Q: What does r²SCAN on HSE06 geometries give for the Cr_Ge defect in diamond-cubic Ge (at the measured lattice, charge -1, spin 3/2, about C3v symmetry, nucleus: Cr with 4 Ge at 2.45 to 2.46 Å, part of the defect and with the most spin) (remark: transition-metal guests' couplings missed their lab check; may be spin-contaminated; sensitive to the k-mesh; the orbital term is left out, and may be large; in a test radical the isotropic part was over 25% off the all-electron value)?
A: The Fermi contact hyperfine coupling of ⁵³Cr is -4.80 MHz and the chromium-53 anisotropic hyperfine coupling T (A∥ = a_iso + 2T) is -3.20 MHz.

Task: estimate the DD-PBE0 on HSE06 geometries result for K on Zn's site in wurtzite ZnO (charge 0, spin 1/2, about Cs symmetry, nucleus: Zn with 4 O at 1.96 to 1.99 Å, 3.34 Å from the atom with the most spin, mean of 2 alike) (remark: the isotropic part lacks core polarization).
Answer: isotropic part of the zinc-67 hyperfine coupling -1.14 MHz and axial hyperfine parameter b(⁶⁷Zn) (where A∥ = a + 2b) 0.08 MHz

Task: estimate the r²SCAN+rVV10//rev-vdW-DF2 result for CoCp(CO)2 adsorbed on Si-terminated CoSi2(111) precovered with 5.4 CH3 per nm² (1.49 nm² cell) (remark: the same calculation in rev-vdW-DF2 missed its lab check on clean surfaces; the surface itself rearranges).
Answer: E_ads (negative if bound) -1.25 eV and ΔΔE_ads vs. clean surface (positive = weaker binding) 0.38 eV

Q: What does r²SCAN+rVV10 give for initially bare Rh(100), after adsorbing 3.5 S per nm² (1.15 nm² cell) (remark: its electronic state is in doubt; this method missed its lab check on level shifts)?
A: The E_vac − E_F is 5.34 eV and the work function shift with respect to the unmodified surface is 0.14 eV.

Task: estimate the PBE0-D3(BJ)/SMD//B3LYP-D4 with 12 explicit outer waters result for the aqueous equilibrium [Cd(C2H4NO2)(H2O)4]⁺ + C2H4NO2⁻ ⇌ [Cd(C2H4NO2)2(H2O)2] + 2 H2O (ligand, in any protonation state: glycinate) (remark: the same calculation in ωB97M-V/SMD missed its lab check; the method's mean absolute error on like measurements is 3.3 log units).
Answer: log10 of the stability constant at 25 °C 2.4

Q: What does PBEsol ΔSCF on r²SCAN+rVV10 geometries give for an F atom (bonded to Si) of intact adsorbed SiF2 on pristine molybdenum (110) substrate (coverage 0.89 per nm²) (remark: its lab check passed, but had no case like this)?
A: The binding energy of the F 1s photoemission line (zero at the Fermi level, calibrated using one measured line) is 685.40 eV.

Task: estimate the hybrid DFT (HSE06) result for C on N's site with added H near the interface of Al2O3 on GaN(0001) (1.5 Å into the GaN from interface 1, the Ga face, (0001), of GaN against Al2O3) (remark: one site in one model; includes a wider rearrangement of the stack; its depth differs with its charge; this method missed its lab check).
Answer: ε(+4/0) − E_VBM, GaN 0.49 eV

Q: What does PBE0-D3(BJ)/SMD//B3LYP-D4 give for the aqueous cleavage of the Hf-O bond of Hf(OH)3-OHf(OH)3 (a cluster model of HfO2) by HF (2 further explicit waters, etchant at 1 mol/L, a path on which the metal first binds the new group) (remark: this method missed its lab check; includes the metal's uptake of water; the metal may hold too few waters; forms with a further bridge, which can be much lower, were left out)?
A: The complexation free energy at 25 °C (reactant complex minus separated reactants) is -46.9 kJ/mol, the activation free energy ΔG‡ from the isolated reactants to TS1 at 25 °C (H transfer with formation of the Hf-F bond) is -23.5 kJ/mol, the G_rel of the intermediate after coordination of a new non-water ligand to the metal and before bond cleavage (25 °C, reference: separated reactants) is -100.5 kJ/mol, the Gibbs free energy of TS2 (Hf–O bond cleavage) relative to the separated reactants at 25 °C is -56.2 kJ/mol and the product-complex free energy at 25 °C, referenced to the free reactants is -61.9 kJ/mol.

Q: What does rev-vdW-DF2 give for an adlayer of NH on the Al termination of Ni2Al3(10-11) (1.21 nm² cell) (remark: the surface itself rearranges)?
A: The electron work function at a surface coverage of 12.4 nm⁻² is 2.93 eV, the average QTAIM (Bader) charge per adsorbate at 12.4 nm⁻² is -1.65 e, the electron work function at a surface coverage of 13.2 nm⁻² is 2.99 eV and the average QTAIM (Bader) charge per adsorbate at 13.2 nm⁻² is -1.60 e.

Task: estimate the PBE0-D3(BJ)/SMD//B3LYP-D4 result for the aqueous cleavage of the Si-Ge bond of Si(OH)2-Ge on an edge of a ten-atom cage cut from silicon and capped with H, as on a (100) face, with Si elsewhere (a cluster model of SiGe) by F⁻ (3 further explicit waters, etchant at 1 mol/L, associative path) (remark: this method missed its lab check; ωB97M-V's barriers for Ge and SiGe are far above those from measured etch rates).
Answer: largest free energy barrier at 25 °C measured from the reactants or any preceding minimum 41.9 kJ/mol and decadic logarithm of the Eyring–Polanyi rate per bond in s⁻¹ at 25 °C with etchant at 1 mol dm⁻³ 5.5

Task: estimate the ωB97X-D3(BJ) result for the product complex of the gas-phase protolysis Ni(CH2CHCH2)Cp + CH3SH → Ni(CH2CHCH2)(CH3S) + CpH (singlet).
Answer: Ni–C distance (bond broken in the reaction) 2.16 Å, nickel-carbon bond order from Mayer analysis for the bond that the reaction breaks 0.84, H–S distance (bond broken in the reaction) 4.89 Å, hydrogen-sulfur bond order from Mayer analysis for the bond that the reaction breaks 0.00, Ni–S separation for the bond created by the reaction 2.16 Å and Mayer bond order of the Ni–S bond formed in the reaction 0.90

Q: What does r²SCAN+rVV10 give for a 6-atom zinc nucleus on the clean MgO(100) surface (lowest heaped or upright form)?
A: The min. d(Zn–Zn), intracluster is 2.46 Å, the d_min to surface O is 2.15 Å, the cluster charge by Bader (QTAIM) partitioning is -0.19 e, the Hirshfeld net spin population N↑ − N↓ of the cluster is 0.0 μB and the cluster–substrate binding energy excluding the relaxation of the detached cluster (positive = bound) is 1.80 eV.

Task: estimate the DFT (r2SCAN) result for cubic BN (F-43m) with Cd at 1.56% of the B positions and a dopant density of 1.3 × 10²¹ /cm³ (periodic array of neutral dopants, at the undoped r2SCAN lattice, site symmetry -43m) (remark: not checked against measurements).
Answer: avg. NN bond length at the Cd atom 1.926 Å, Cd off-centering distance 0.00 Å, magnetic moment per dopant atom 1 μB and average distance from the original host atom to its nearest neighbors before substitution 1.563 Å

Task: estimate the HSE06 on r²SCAN geometries result for bulk GaP (F-43m) in which S substitutes for 6.25% of the P (N_S = 1.5×10²¹ cm⁻³) (periodic array of neutral dopants, at the undoped r2SCAN lattice, no spin-orbit coupling) (remark: this method missed its lab check; the sampled k-points may miss some valleys).
Answer: Drude effective mass of the pure host with as many conduction electrons on a homogeneous positive background 0.405 mₑ and Drude plasma frequency of the pristine host with the same electron concentration and a uniform compensating background 2.29 eV

Task: estimate the transition-state theory on r²SCAN+rVV10 result for the reaction PH3(g) + Cl* → PH2* + HCl(g) (exchange with a surface group; the molecule's H atom bonds to the surface group's Cl atom, and the rest of the molecule stays on the surface) at a surface Ga atom on otherwise clean GaAs(111)A (2×2) (a neighbouring As bears H, 1.66 nm² cell) (remark: not checked against measurements; the products lie above the transition state; the saddle may be that of another motion).
Answer: log10 of the reaction rate per free site in s⁻¹ from the gas at 1 Torr and 400 °C -3.8, log10 of the reaction rate per free site in s⁻¹ from the gas at 1 Torr and 550 °C -2.4, log10 of the reaction rate per free site in s⁻¹ from the gas at 1 Torr and 700 °C -1.4, log10 of the rate constant in s⁻¹ from the adsorbed state at 400 °C 1.3, log10 of the rate constant in s⁻¹ from the adsorbed state at 550 °C 3.5 and log10 of the rate constant in s⁻¹ from the adsorbed state at 700 °C 5.0

Task: estimate the DFT (r2SCAN) result for cubic Ru (space group Fm-3m) (in shear on (111) along [11-2], other stresses relaxed) (remark: past the first instability in r2SCAN).
Answer: bond length d of the most stretched Ru–Ru pair at a shear strain of 10.5% 2.811 Å, bond length d of the most stretched Ru–Ru pair at a shear strain of 14% 2.862 Å, bond length d of the most stretched Ru–Ru pair at a shear strain of 17.5% 2.917 Å, bond length d of the most stretched Ru–Ru pair at a shear strain of 21% 2.972 Å and bond length d of the most stretched Ru–Ru pair at a shear strain of 24.5% 3.029 Å

Task: estimate the DFT (r2SCAN) result for C substituting for Si at the Σ3 (111)[1-10] symmetric tilt grain boundary in diamond-cubic Si (substituting on the most open Si site, charge 0, one solute atom per 1.16 nm²) (remark: not checked against measurements).
Answer: impurity segregation energy with respect to the substitutional position in bulk Si (negative = attractive) 0.20 eV

Task: estimate the DD-PBE0 on HSE06 geometries result for the Mn_Ga defect in monoclinic ZnGaInO4 (space group P2/m) (Ga and Zn ordered in rows, charge -1, spin 5/2, about Cs symmetry, nucleus: Ga with 5 O at 1.84 to 2.22 Å, 3.33 Å from the atom with the most spin, mean of 2 alike).
Answer: integrated spin magnetization in the atom's Voronoi volume 0.005 electrons

Q: What does PBEsol on r²SCAN geometries give for an extra La atom in amorphous Hf41Si11N48 (relaxed from the largest voids, mean over sites) (remark: the same calculation in r2SCAN missed its lab check; a learned potential made the glass; single hops understate the barrier to diffusion)?
A: The minimum single-hop barrier is 1.85 eV and the transition-state solution energy for the easiest hop, relative to bulk lanthanum is 1.10 eV.

Task: estimate the DFT (r2SCAN) result for an In atom (with a share of the trapped electrons; neighbours O at 2.16, 2.18, 2.19 and 2.38 Å; nearest metal In at 2.86 Å; 2.07 Å from the defect) at an O vacancy with one H 3.1 Å away (charge -1; as H on metal; the missing O was bonded to 1 In, 1 Ga and 2 Zn; the metals nearest to the vacant site are In at 1.7 Å, In at 2.1 Å, Zn at 2.2 Å, Ga at 2.7 Å and Zn at 3.2 Å) in amorphous 1:1:2 indium-gallium-zinc oxide (remark: not checked against measurements; a learned potential made the glass; metals trap two of the electrons, and in HSE06 such forms are almost never as stable as charge +1; includes a lasting rearrangement of the glass; without the cell's charged background, about 0.2 eV higher per unit of positive charge; with the core hole its sign may differ).
Answer: initial-state contribution to the In 1s binding energy shift from the average over In atoms in the defect-free film 0.17 eV and defect-induced initial-state shift in the In 1s binding energy of the same atom 0.25 eV

Q: What does hybrid DFT (HSE06) give for an As vacancy–H complex in the interface region of Al2O3 on the Ga-terminated (001) surface of GaAs (1.7 Å into the GaAs from interface 1, the upper cation-terminated (001) face of GaAs against Al2O3) (remark: one site in one model; its depth differs with its charge)?
A: The total spin magnetic moment (q = -2) is 0.00 μB, the shortest interatomic distance from the H atom to a bonded neighbour, Ga, charge state -2 is 1.714 Å and the q_IAO(H), charge state -2 is -0.14 e.

Task: estimate the r²SCAN on HSE06 geometries result for N on O's site next to interstitial F in monoclinic ZrO2 (space group P21/c) (charge -1, spin 1/2, on the O site with 3 Zr at a mean 2.09 Å, about C1 symmetry, nucleus: O with 3 Zr at 2.05 to 2.11 Å, 2.45 Å from the atom with the most spin) (remark: this charge is never the stable one; the sign means little, as η is near 1).
Answer: quadrupolar coupling constant χ of oxygen-17 0.55 MHz

Task: estimate the ωB97M-V//r²SCAN+rVV10 result for the etch reaction 1/2 Al2O3(s) + 3 iPrOH(g) → Al(OiPr)3(g) + 1.5 H2O(g) of Al2O3 (bulk) (space group R-3c) (remark: only r2SCAN+rVV10 has a lab check's verdict).
Answer: overall reaction energy per atom removed 2.38 eV

Q: What does rev-vdW-DF2 give for Au_Mo in free-standing monolayer 2H-MoS2 (remark: such values missed their lab check)?
A: The ε(+2/+1) − E_v is -0.67 eV, the ε(+1/0) − E_v is 0.43 eV and the E_c − ε(+1/0) is 1.30 eV.